Y8AsP3Sb4 (I4/mmm) by HSE → ΔH<sub>f</sub> -1.53 eV per atom
TiSb<sub>2</sub>O<sub>6</sub>F<sub>2</sub> (No. 164) by r²SCAN+D3(BJ) → V/N 13.6 Å3/atom
GaCoSrO<sub>6</sub> (No. 162) by r²SCAN → V/N 12.8 Å3/atom
Ga<sub>2</sub>Mg<sub>3</sub>O<sub>6</sub> (No. 160) by MACE-MPA-0 (machine-learned potential) → ΔH<sub>f</sub> -2.39 eV per atom
Sr2AsI (R-3m) by HSE → conduction-band effective mass 0.42 m_e
BeHgSiSe4 (I-4) by revM11 → calculated smallest direct gap 6.483 eV
Sn<sub>2</sub>NbTe<sub>3</sub>SSe<sub>2</sub> (No. 8) by rVV10 → D(E) averaged from about 0.2 eV below to about 0.2 eV above E<sub>F</sub> 0.469 states/eV per atom, Voigt–Reuss–Hill shear modulus 9.27 GPa, modulus of elasticity (Hill average) 24.25 GPa, Poisson's ratio from the Hill-averaged bulk and shear moduli 0.308
Sn<sub>3</sub>Mg<sub>4</sub>S<sub>7</sub> (No. 44), at 1 gigapascals by HSE → unit-cell edge length a 3.785 Å, lattice parameter b 5.521 Å, unit-cell parameter c 27.57 Å, mass per unit volume 3.907 g/cm³, mean NN distance 2.620 Å, min. Mg–1NN distance 2.531 Å